Calculated properties

[PBE0-D3(BJ)] gas-phase reaction BF3(OH2) → BF3 + H2O: d(B-O) to the leaving ligand in the reactant = 1.777 Å, Wiberg-Mayer bond order to the leaving group (total) = 0.41, relaxed force constant of the bond that breaks = 41 N/m, Σq_Bader over the atoms of the leaving ligand, reactant state = 0.08 e, bond snapping energy (electronic, unrelaxed fragments) = 95 kJ/mol
[PBE0-D3(BJ)] the gas-phase reaction BH2(OtBu) → BH2 + OtBu: d(B-O) to the leaving ligand in the reactant = 1.338 Å, Wiberg-Mayer bond order to the leaving group (total) = 1.32, relaxed force constant of the bond that breaks = 702 N/m, Σq_Bader over the atoms of the leaving ligand, reactant state = -0.77 e, bond snapping energy (electronic, unrelaxed fragments) = 602 kJ/mol
[PBE0-D3(BJ)] gas-phase reaction BCl2(OMe) → BCl2 + OMe: d(B-O) to the leaving ligand in the reactant = 1.332 Å, Wiberg-Mayer bond order to the leaving group (total) = 1.20, relaxed force constant of the bond that breaks = 689 N/m, Σq_Bader over the atoms of the leaving ligand, reactant state = -0.77 e, bond snapping energy (electronic, unrelaxed fragments) = 573 kJ/mol
[PBE0-D3(BJ)] gas-phase reaction B(OMe)3 → B(OMe)2 + OMe: d(B-O) to the leaving ligand in the reactant = 1.363 Å, Wiberg-Mayer bond order to the leaving group (total) = 1.07, relaxed force constant of the bond that breaks = 614 N/m, Σq_Bader over the atoms of the leaving ligand, reactant state = -0.79 e, bond snapping energy (electronic, unrelaxed fragments) = 566 kJ/mol